Calculated properties

Task: estimate the revTPSS result for interstitial H in PrMg5 [P6/mmm] (remark: 4f moments left out).
Answer: difference in total cell magnetic moment (with minus without one interstitial H atom) 0.00 μ_B

Q: What does G0W0@r2SCAN give for BaCuSiTe3 [Pc] (start: r²SCAN)?
A: The minimum over k of E_c(k) − E_v(k) in r2SCAN-based G0W0 is 2.31 eV and the lowest direct bandgap relative to the fundamental bandgap (one-shot GW from r2SCAN) is 0.11 eV.

Task: estimate the r2SCAN result for Fe4CoGa [P4/mmm].
Answer: shear modulus 57 GPa and Young's modulus E 154 GPa

Q: What does the study of doping limits (r2SCAN, against HSE06's band edges) give for Pt2Sc2O7 [Fd-3m]?
A: The n-type Fermi-level pinning position below the conduction band edge is 0.68 eV, the p-type pinning level E_pin − E_VBM is 0.14 eV and the minimum of the electron and hole doping limits is 0.14 eV.

Task: estimate the the study of doping limits (r2SCAN+rVV10, against HSE06's band edges) result for CsBiS2 [R-3m].
Answer: n-type Fermi-level pinning position below the conduction band edge -0.03 eV and p-type pinning level E_pin − E_VBM 0.52 eV

Q: What does an optimally tuned hybrid (PBE-based) give for BeGeN2 [Pmc21]?
A: The tuned short-range Hartree–Fock exchange fraction is 25.1 % and the spread of the WF selected for tuning is 1.28 Å².

Task: estimate the PBEsol result for ZrNiGe2 [P4/nmm].
Answer: formation energy -0.66 eV per atom

Q: What does LDA give for Cu2CdSnSe4 [I-42m]?
A: The shear modulus is 23 GPa and the Young's modulus E is 63 GPa.

Q: What does r2SCAN give for the (21-31) surface of Pt2Si [P-62m]?
A: The surface formation energy is 1.54 J m-2.

Task: estimate the r2SCAN result for SrCoSi [P4/nmm].
Answer: magnetic moment 0.00 Bohr magnetons per atom

Task: estimate the HSE06 with spin-orbit coupling result for MgHgSeS [R3m].
Answer: offset of the lowest direct bandgap above the fundamental bandgap (HSE06 hybrid functional with spin–orbit interaction) 0.00 eV and HSE06 band gap reduction due to spin-orbit coupling 0.12 eV

Q: What does HSE06 give for Ag16Ga15AlSe24S8 [P1]?
A: The formation energy is -0.61 eV per atom.

Q: What does r2SCAN give for the (001) surface of ScNbNi2Sn2 [I-42d] (no spin)?
A: The surface formation energy is 1.98 J m-2.

Task: estimate the r2SCAN result for the ZnIn2GeN4 (010) surface [Pc].
Answer: surface formation energy 1.35 J m-2

Task: estimate the r2SCAN+U result for Mn24ZrSi7O32F16 [Cm].
Answer: magnetic moment 0.00 Bohr magnetons per atom

Q: What does r2SCAN give for the (001) surface of Zr2Ti2C3 [C2/m]?
A: The r²SCAN adsorption energy E_ads of molecularly adsorbed H2O is -1.10 eV.